Computed values

bare W(110), C atom (bonded to 3 H and Si; one of 5 alike) of intact adsorbed SiMe3(NHSiMe3), coverage 0.88 per nm²; r2SCAN on r2SCAN+rVV10 geometries (remark: at best metastable, as a reacted form is lower; the hole is probably overscreened in this small cell; a charge-transfer final state, so the main line may lie higher); C Bader charge (core-hole state, incl. hole charge): -1.39 e; Bader electrons gained by the adsorbate upon core-hole creation (overestimates the charge transfer): 0.51
PH3 on hydroxylated bixbyite Y2O3(111) with 3.1 bridging OH per nm², not dissociated, surface concentration 0.52E14 cm-2; r2SCAN+rVV10; minimum P-Y distance between adsorbate P and surface Y: 3.17 Å; largest change in d(P–H) from the free to the adsorbed molecule: -0.006 Å
single Sc atom on unsupported graphene with a six-carbon pore, one hexagon in size, whose 6 pore-edge atoms are substituted by O; HSE06+rVV10 on r2SCAN+rVV10 geometries (remark: the same calculation in r2SCAN+rVV10 missed its lab check); maximum binding energy over all sites, relative to the free atom (positive = bound): 1.61 eV; energy of the lowest-energy site referenced to the adatom on the pristine sheet: -0.41 eV
formation of the VO⁻ product ion from gas-phase VO(NH2)⁻ by NH2 loss; ωB97M-V//ωB97X-D3(BJ) (remark: not checked against measurements); dissociation energy (T = 0 K): 3.47 eV
α-cristobalite SiO2(101) with 4.9 single silanols per nm², reaction O-TaCl4* + SiH4 → O-TaHCl3* + SiH3Cl (ligand swap with a co-reactant; following O-H* + TaCl5 → O-TaCl4* + HCl; the grafted Ta is bonded to one O and one OH of the surface), 1.63 nm² cell; r2SCAN+rVV10; Bader partial charge of the reacting tantalum atom at the transition state: 2.67 e; Bader partial charge of the reacting chlorine atom at the transition state: -0.67 e; Bader partial charge of the reacting silicon atom at the transition state: 2.78 e; Bader partial charge of the reacting hydrogen atom at the transition state: -0.60 e
reaction SiI* + H* → HI* + Si* on Si-terminated NbSi2(10-12); rev-vdW-DF2 (remark: the saddle is mainly another motion than the bond's breaking); Si-I bond length in the transition state (breaking bond): 3.57 Å; r(I···H) of the newly forming bond in the transition structure: 1.66 Å; imaginary frequency of the transition state (magnitude, rigid slab): 257 cm-1; net charge on the adsorbate at the saddle point (Bader partitioning): -0.18 e; zero-point energy correction to the forward activation energy: -0.06 eV
low-density non-crystalline InGaZnO4 (mass density 4.75 g/cm³), In atom (neighbours O at 2.05, 2.06, 2.07 and 2.11 Å; nearest metal Ga at 2.89 Å; 2.97 Å from the defect) at an O vacancy (charge +2; the missing O was bonded to 2 In and 2 Zn; nearest metals Zn at 1.9 Å, Zn at 2.3 Å, In at 2.3 Å, In at 3.0 Å and Zn at 3.3 Å); r2SCAN ΔSCF (remark: not checked against measurements; a learned potential made the glass; the structure isn't a minimum in HSE06; includes a lasting rearrangement of the glass; without the cell's charged background, about 0.2 eV higher per unit of positive charge); In 3d binding energy relative to the average for indium in the defect-free film: 0.04 eV
the first intermediate in the aqueous cleavage of the In-O bond of InF2(H2O)-OIn(OH)2(H2O) (a cluster model of In2O3) by HF2⁻, 3 further explicit waters, etchant at 1 mol/L, a path on which the metal first binds the new group; at this point: with the bond whole and a new group other than water on the metal; B3LYP-D4/C-PCM; In–O distance to the leaving group: 2.184 Å